{"compound": "the gas-phase protolysis Ni(OH)Cl + H2O → Ni(OH)2 + HCl", "method": "ωB97M-V//ωB97X-D3(BJ)", "remark": "this method missed its lab check on transition metals' reaction enthalpies", "reaction enthalpy at 298 K [kJ/mol]": 73.6, "Gibbs energy of reaction at 100 °C and 1 bar [kJ/mol]": 78.2, "Gibbs energy of reaction at 200 °C and 1 bar [kJ/mol]": 79.2, "Gibbs energy of reaction at 300 °C and 1 bar [kJ/mol]": 80.1, "Gibbs energy of reaction at 400 °C and 1 bar [kJ/mol]": 80.8}
{"compound": "CoSi2", "space_group": "Fm-3m", "system": "O trapped at a vacancy of Co, O next to 2 Si", "method": "DFT-r2SCAN", "remark": "rough, from a coarse k-mesh", "relaxation volume [Å³]": 4.5}
{"compound": "the reaction CH3NH2* → CH2NH2* + H* on Mo/Si-terminated tetragonal MoSi2(110)", "method": "optB88-vdW//rev-vdW-DF2", "remark": "the same calculation in rev-vdW-DF2 missed its lab check", "activation barrier from the adsorbed reactant [eV]": 1.54, "energy of the transition state relative to the gas-phase reactant [eV]": 0.17}
{"compound": "Cl_O defect in a-In-Zn-O (In/Zn = 1/5)", "system": "O site with original O–Zn bond lengths of 1.96, 1.99, 2.01 and 2.09 Å, EF at the CBM, referenced to ½Cl2 and ½O2", "method": "DFT-r2SCAN", "remark": "a learned potential made the glass; not checked against measurements; one site in one model", "formation energy (charge +1) [eV]": 0.72}
{"compound": "homogeneous gas-phase ligand metathesis Ga(C2H5)3 + SiH3N(CH3)2 → Ga(N(CH3)2)(C2H5)2 + SiH3CH2CH3", "method": "ωB97M-V//ωB97X-D3(BJ)", "Eckart tunneling factor at the highest transition state (100 °C)": 1, "Eckart tunneling factor at the highest transition state (200 °C)": 1, "Eckart tunneling factor at the highest transition state (300 °C)": 1, "Eckart tunneling factor at the highest transition state (400 °C)": 1}
{"compound": "hafnon (hafnium orthosilicate)", "system": "substitutional Al impurity at the Si site next to a substitutional F impurity at the O site, lowest-energy configuration for each charge state", "method": "DFT-r2SCAN", "remark": "not checked against measurements", "relaxation volume (charge 0) [Å³]": 4.2, "slope of the formation energy with tensile biaxial strain in the (001) plane (charge 0) [meV/%]": -31, "slope of the formation energy with tensile strain under uniaxial stress along [100] (charge 0, minimum over orientations) [meV/%]": -42, "slope of the formation energy with tensile strain under uniaxial stress along [100] (charge 0, maximum over orientations) [meV/%]": 13}
{"compound": "rutile TiO2", "space_group": "P42/mnm", "system": "Rh on Ti's site, charge +2, spin 3/2, about C2 symmetry, nucleus: Ti with 6 O at 1.80 to 2.19 Å, 3.07 Å from the atom with the most spin, mean of 2 alike", "method": "DD-PBE0 on HSE06 geometries", "remark": "not checked against measurements; the ground state is unsure", "quadrupole coupling eQVzz/h of ⁴⁷Ti [MHz]": 20.5}
{"compound": "O vacancy carrying 2 added F near the interface of an Al2O3 layer on Ga-terminated GaAs(001)", "system": "0.1 Å into the amorphous Al2O3 from interface 1, the upper cation-terminated (001) face of GaAs against Al2O3", "method": "DFT-HSE06", "remark": "one site in one model; includes a wider rearrangement of the stack; a lower structure may be missing; not checked against measurements", "passivation reaction energy (negative if exothermic) exchanging atoms with F2 molecules (Fermi level at mid-gap of GaAs) [eV]": -6.80, "passivation reaction energy (negative if exothermic) from 2 HF, releasing H2 (Fermi level at mid-gap of GaAs) [eV]": -0.99}
{"compound": "In-Zn-O in the amorphous phase (In:Zn at. ratio 2:1)", "system": "H on metal at interstitial H (charge -1)", "method": "HSE06 on r2SCAN geometries", "remark": "such values missed their lab check, which had only other elements; a learned potential made the glass; some sites may ionize in a larger cell; some sites aren't minima in HSE06; some sites include a lasting rearrangement of the glass; most sites probably have a lower form", "size of the quadrupole coupling C_Q of ²H (mean over 33 sites) [MHz]": 0.054, "size of the quadrupole coupling C_Q of ²H (lowest of 33 sites) [MHz]": 0.020, "size of the quadrupole coupling C_Q of ²H (highest of 33 sites) [MHz]": 0.085, "scatter (1σ) of the size of the quadrupole coupling C_Q of ²H (over 33 sites) [MHz]": 0.016, "size of the quadrupole coupling C_Q of ²H (mean over the 13 sites where it's bonded to 2 In) [MHz]": 0.057, "size of the quadrupole coupling C_Q of ²H (mean over the 9 sites where it's bonded to 1 In and 1 Zn) [MHz]": 0.059}
{"compound": "zinc-blende GaAs", "space_group": "F-43m", "system": "Cu on Ga's site next to interstitial Li, in its lowest form at each charge", "method": "DFT-HSE06", "change in formation energy at a hydrostatic volume change of -1.5% (charge 0) [meV]": 10, "change in formation energy at a hydrostatic volume change of +1.5% (charge 0) [meV]": -11, "change in formation energy at -2% biaxial strain in the (001) plane in the most favourable orientation (charge 0) [meV]": -53, "change in formation energy at +2% biaxial strain in the (001) plane in the most favourable orientation (charge 0) [meV]": -106, "change in formation energy at -1% strain under uniaxial stress along [110] in the most favourable orientation (charge 0) [meV]": -40, "change in formation energy at +1% strain under uniaxial stress along [110] in the most favourable orientation (charge 0) [meV]": -26}
{"compound": "bixbyite yttrium(III) oxide", "system": "substitutional Al impurity at the Y site next to interstitial O, charge +1, spin 1/2, on the Y site with 6 O at a mean 2.28 Å, about C1 symmetry, nucleus: Y with 7 O at 2.23 to 2.51 Å, 2.25 Å from the atom with the most spin", "method": "DD-PBE0 on HSE06 geometries", "remark": "this charge is never the stable one", "net spin on the atom (in its Voronoi cell) [electrons]": -0.012}
{"compound": "AlN(10-10), with one NH2 on each top Al and one H on each top N", "system": "recoil ejection of Al(NH2) from the surface, kick along the outward normal to the group Al(NH2) as a whole, which has 3 Al-N bonds to the surface and whose Al lies 2.49 Å below the highest atom, 0.93 nm² cell at 0 K, one trajectory after a recoil of 17.25 eV", "method": "r2SCAN molecular dynamics", "kinetic energy of the Al(NH2) along the normal (at 6.17 fs) [eV]": 15.61, "kinetic energy of the Al(NH2) along the normal (at 12.6 fs) [eV]": 12.47, "kinetic energy of the Al(NH2) along the normal (at 19.36 fs) [eV]": 9.53, "kinetic energy of the Al(NH2) along the normal (at 28.2 fs) [eV]": 6.80, "kinetic energy of the Al(NH2) along the normal (at 37.2 fs) [eV]": 5.11, "kinetic energy of the Al(NH2) along the normal (at 49.2 fs) [eV]": 3.60}
{"compound": "Ni3Si", "space_group": "Pm-3m", "system": "Zn on Si's site", "method": "RPBE on r2SCAN geometries", "remark": "not checked against measurements", "solution energy (against bulk Zn and bulk Si) [eV]": 1.25}
{"compound": "reaction Ru(chd)(CO)3* → Ru(chd)(CO)2* + CO* on Al/Ru-terminated RuAl(110)", "system": "chd: 1,3-cyclohexadiene", "method": "optB88-vdW//rev-vdW-DF2", "remark": "this method puts whole depositions too far uphill", "reaction energy (each species adsorbed separately) [eV]": -0.83}
{"compound": "interstitial H in amorphous Al-Sn-Zn-O with an Al:Sn:Zn atomic ratio of 1:2:4", "system": "EF at the CBM, referenced to ½H2", "method": "HSE06 (relaxed in HSE06)", "remark": "a learned potential made the glass; not checked against measurements; some of its traps are shallow in r2SCAN, and may ionise in a larger cell", "standard deviation over sites of the formation energy (charge -1) [eV]": 0.40}
{"compound": "an O vacancy with added N near the interface of amorphous Al2O3 on amorphous InGa3Zn2O8", "system": "5.2 Å into the amorphous Al2O3 from interface 1", "method": "HISS", "remark": "one site in one model; a lower structure may be missing; includes a wider rearrangement of the stack; not checked against measurements", "binding energy (positive if bound) relative to a free N atom (charge +2 before and after) [eV]": 2.25}
{"compound": "bare Si0.5Ge0.5(100), with buckled dimers (p(2×2))", "system": "C atom (bonded to 3 H and Si; one of 3 alike) of intact adsorbed SiMe3(NMe2), coverage 0.82 per nm²", "method": "r2SCAN ΔSCF on r2SCAN+rVV10 geometries", "remark": "its lab check passed, but had no case like this; one random arrangement of the alloy", "core-level C 1s binding energy (from the vacuum level of the adsorbate-free surface, calibrated to one measured line) [eV]": 289.63}
{"compound": "transition state 1 in the aqueous-phase Ga–N scission of the GaN model cluster GaF2(H2O)-NHGa(OH)2(H2O) by HCl", "system": "3 further explicit waters, etchant at 1 mol/L, its parts already together, a path on which the metal first binds the new group; at this point: Ga-Cl forms", "method": "B3LYP-D4/C-PCM", "Ga-N distance (bond to the leaving group) [Å]": 1.962, "magnitude of the imaginary frequency [cm-1]": 66, "Ga-Cl distance (forming bond) [Å]": 2.897, "angle between the forming bond and the bond to the leaving group [degrees]": 80}
{"compound": "F2 adsorbed on hydroxylated monoclinic HfO2(001), with 7.6 bridging OH per nm²", "system": "coverage 0.95 per nm², reacted: split into 2 × F (on Hf), 1 F-F bond opened", "method": "HSE06-D3//r2SCAN+rVV10", "remark": "not checked against measurements; other products may be lower", "reactive adsorption energy from the gas (negative if exothermic) [eV]": -3.95}
{"compound": "H3O⁺-assisted cleavage of the Ge-F bond of Ge(OH)3-F by HF in aqueous solution", "system": "3 extra explicit H2O, [preassociated etchant] = 1 M, associative mechanism", "method": "r2SCAN-D4/SMD//B3LYP-D4", "remark": "this method missed its lab check", "Gibbs energy barrier at 25 °C (largest rise from the reactants or any minimum reached first, even off the path) [kJ/mol]": 34.8, "log10 of the Eyring rate per bond in s⁻¹ (25 °C, 1 mol/L of preassociated etchant)": 6.7}
{"compound": "amorphous Ga-Zn oxide (Ga:Zn = 1:2)", "system": "Ga atom (neighbours O at 1.82, 1.82 and 1.91 Å; H at 1.58 Å; nearest metal Zn at 2.59 Å; 1.58 Å from the defect) at an O vacancy holding one H (charge -1; as H on metal; the missing O was bonded to 1 Ga and 3 Zn; nearest metals Zn at 1.7 Å, Ga at 1.9 Å, Zn at 1.9 Å, Zn at 2.0 Å and Zn at 3.5 Å)", "method": "r2SCAN ΔSCF", "remark": "not checked against measurements; a learned potential made the glass; it may ionize in a larger cell; metals trap two of the electrons, and in HSE06 such forms are almost never as stable as charge +1; without the cell's charged background, about 0.2 eV higher per unit of positive charge", "core-level Ga 2p binding-energy shift (relative to its element's mean in the defect-free film) [eV]": -0.60}
{"compound": "Ta3N5 with an amorphous structure", "system": "one Ar atom, at the bottleneck of one simulation cell, centered 1.65 Å from the nearest atom of the unperturbed glass, shortest guest–host contact Ar···N 2.61 Å", "method": "rev-vdW-DF2 on r2SCAN+rVV10 geometries", "remark": "not checked against measurements; a learned potential made the glass; bonds of the glass change; what the saddle joins is unconfirmed; the barrier is only a lower bound for its path; a lower path may be missing", "barrier to permeation (highest point of the easiest path through the glass, relative to the free gas) [eV]": 5.30, "barrier to diffusion (highest point of the easiest path through the glass, relative to the lowest site) [eV]": 3.71}
{"compound": "In-Ga-O in the amorphous phase (In:Ga at. ratio 3:1)", "system": "O atom (neighbours Ga at 1.86 Å (which has 4 O), Ga at 1.94 Å (5 O), In at 2.23 Å (3 O); 2.61 Å from the defect) at an O vacancy with one H 2.6 Å away (charge -1; as H on metal; the missing O was bonded to 3 In; the metals nearest to the vacant site are In at 1.6 Å, In at 2.2 Å, In at 2.5 Å, In at 2.8 Å and Ga at 3.0 Å)", "method": "LAK on r2SCAN geometries", "remark": "such values missed their lab check; a learned potential made the glass; it may ionize in a larger cell; metals trap two of the electrons, and in HSE06 such forms are almost never as stable as charge +1", "quadrupole coupling C_Q of ¹⁷O [MHz]": 4.73, "field-gradient asymmetry η": 0.25}
{"compound": "BP (F-43m) with 6.25% of the B atoms replaced by Si (2.7×10²¹ cm⁻³)", "system": "periodic neutral impurities, r2SCAN lattice of the undoped host, spin-orbit coupling neglected", "method": "HSE06 on r2SCAN geometries", "remark": "not checked against measurements", "dopant scattering potential for electrons (rms matrix element times cell volume, between states 1.39 Å⁻¹ apart and 0.10 eV from the band edge) [eV Å³]": 37}